Computed values

r2SCAN+rVV10//rev-vdW-DF2 run on cyclo[C(CHCH)CH(O)CHCHCHCH]* → cyclo[C(CHC)CH(O)CHCHCHCH]* + H* on Ru(10-11) (remark: not checked against measurements) finished: reaction energy (each species adsorbed separately) = -0.50 eV